{"formula": "MgIrO₄", "sg": "P2₁/c", "xc": "mBJ", "calculated offset of the smallest direct gap above Eg from the modified Becke–Johnson (mBJ) potential [eV]": 0.00}
{"formula": "SmMn6Sn6", "sg": "P6/mmm", "case": "(10-10) surface", "xc": "r2SCAN", "surface energy σ [J m-2]": 0.88}
{"formula": "VBO₄", "sg": "I4̄", "xc": "Boltzmann equation in the hybrid HSE06", "HSE06 mean relative line width of the phonon modes at 300 K from the Peierls-Boltzmann equation [%]": 14.79}
{"formula": "ordered Y₂Se₀.₅S₂.₅", "sg": "C2/m", "xc": "r2SCAN", "r2SCAN Boltzmann-transport lattice thermal conductivity κl along the best-conducting direction at 300 K [W m⁻¹ K⁻¹]": 6.61}
{"formula": "ScFeCo₂", "sg": "Fm3̄m", "xc": "r2SCAN", "modulus of elasticity in shear [GPa]": 76, "E-modulus [GPa]": 193}
{"formula": "YBO₃", "sg": "Cmcm", "case": "temperature: 300, mass of: Y, mass: 27.0", "xc": "Boltzmann equation in the hybrid HSE06, with Y's mass set to 27", "average κL at 300 K (HSE06 BTE, one element's mass modified) [W m⁻¹ K⁻¹]": 9.75, "largest eigenvalue of the κl tensor at 300 K (Peierls–Boltzmann equation, HSE06, mass of one species rescaled) [W m⁻¹ K⁻¹]": 12.48, "smallest eigenvalue of κ_lat (HSE06, phonon BTE, T = 300 K, one element's mass altered) [W m⁻¹ K⁻¹]": 7.57, "lattice thermal conductivity anisotropy ratio κ_max/κ_min at 300 K (BTE, HSE06, one element's mass changed)": 1.65, "mean lattice thermal conductivity κl at 300 K from HSE06 Boltzmann transport, with all elements monoisotopic and one assigned a different mass [W m⁻¹ K⁻¹]": 9.79, "mean relative phonon linewidth at 300 K (BTE, HSE06, one element's mass changed) [%]": 1.46}
{"formula": "CaGeO3 wollastonite", "sg": "P-1", "xc": "HSE06", "calculated smallest direct gap [eV]": 5.51}
{"formula": "U3O7F", "sg": "Amm2", "xc": "r2SCAN+U", "density [g cm⁻³]": 8.16, "formation energy with respect to competing phases [meV atom⁻¹]": -10}
{"formula": "Li₄Mn₃O₈", "sg": "C2/m", "xc": "r2SCAN+U", "remark": "the magnetic order is undecided", "site magnetic moment (max.) [μB]": 2.62, "saturation magnetic polarisation Js [T]": 0.79, "energy of the lowest non-ferromagnetic order relative to the ferromagnetic state [meV per magnetic atom]": 0.0}
{"formula": "(100)-oriented Zn₂VN₃ surface", "sg": "Cmc2₁", "xc": "r2SCAN", "surface energy σ [J m-2]": 1.15}
{"formula": "ordered GeTe₀.₇₅Se₀.₂₅", "sg": "R3m", "xc": "derived from AMSET without the carriers' screening of phonons (r2SCAN's bands fitted to HSE06's, with spin-orbit coupling), and from the phonons' Boltzmann equation (r2SCAN+rVV10)", "maximum figure of merit zT under electron doping at 300 K based on the computed lattice thermal conductivity": 0.167}
{"formula": "3R-AgCoO₂", "case": "no spin", "xc": "r2SCAN", "volume per atom [Å^3/atom]": 10.9}
{"formula": "Ca₁₂Be₁₇O₂₉", "sg": "F4̄3m", "xc": "a fit to the RPA's screening (on r2SCAN's bands)", "screening parameter [Å⁻¹]": 1.37}
{"formula": "ordered Ti₂Ga₂.₅Al₀.₅", "sg": "P4/m", "xc": "r2SCAN", "spin polarization of the current (negative for minority spin) [%]": 0.00, "smallest principal value of the plasma frequency tensor [eV]": 2.85, "maximum plasma frequency over all directions [eV]": 3.78, "ρλ [10⁻¹⁶ Ω m²]": 16.2, "resistivity–mean free path product along the most favorable axis [10⁻¹⁶ Ω m²]": 14.9, "resistivity scaling figure of merit ρ0 × λ (worst axis) [10⁻¹⁶ Ω m²]": 19.7}
{"formula": "TaV₂C₂", "sg": "R3̄m", "xc": "r2SCAN", "ΔEf [eV atom⁻¹]": -0.59}
{"formula": "SrBiSb", "sg": "P2₁/m", "xc": "r2SCAN+rVV10", "magnetic moment per atom [Bohr magnetons per atom]": 0.00}
{"formula": "TiTeSe", "sg": "P3m1", "xc": "r2SCAN+D4", "bulk elastic modulus [GPa]": 30}
{"formula": "(010)-oriented Al₄SiO₈ surface", "sg": "P1̄", "xc": "r2SCAN+rVV10", "remark": "may be polar", "surface energy σ [J m-2]": 1.27}
{"formula": "Li₂Cd₅O₅", "sg": "Amm2", "case": "temperature: 300", "xc": "r2SCAN", "remark": "without scattering by electrons; metallic, and in good metals electrons carry most of the heat; the lattice part leaves out scattering by electrons, so may be too high", "r2SCAN Boltzmann-transport lattice thermal conductivity κl along the best-conducting direction at 300 K [W m⁻¹ K⁻¹]": 4.29, "isotope-pure κph at T = 300 K, averaged over directions (BTE, r2SCAN) [W m⁻¹ K⁻¹]": 3.32, "BTE-calculated LTC along the a axis at 300 K using r2SCAN [W m⁻¹ K⁻¹]": 4.29, "r2SCAN lattice thermal conductivity κL in the b direction at 300 K from the phonon Boltzmann equation [W m⁻¹ K⁻¹]": 4.03, "c-axis κ_lat at 300 K from first-principles Boltzmann transport (r²SCAN) [W m⁻¹ K⁻¹]": 1.55}
{"formula": "spinel ZnGa₂O₄", "sg": "Fd3̄m", "xc": "r2SCAN with the gap of HSE06, with independent particles", "extinction coefficient k of the film at 532 nm": 0.00, "film refractive index at 532 nm": 1.91}
{"formula": "xenotime-type HoAsO₄", "xc": "r2SCAN", "modulus of elasticity in shear [GPa]": 64, "E-modulus [GPa]": 168}
{"formula": "distorted 1T-NbTe₂", "xc": "vdW-DF3-opt2", "ΔEf [eV atom⁻¹]": -0.46}
{"formula": "rocksalt SrO", "sg": "Fm3̄m", "xc": "a model fitted to full electron-phonon transport (PBEsol, on bands fitted to HSE06's, with spin-orbit coupling)", "maximum p-type power factor (direction-averaged, from a model fitted to full matrix elements) [μW/(cm K²)]": 6.8}
{"formula": "CuAu-ordered GaAlN2", "sg": "P-4m2", "case": "temperature: 300, carriers: electrons, doping: 19", "xc": "r2SCAN", "longitudinal elastic stiffness given to AMSET [GPa]": 366}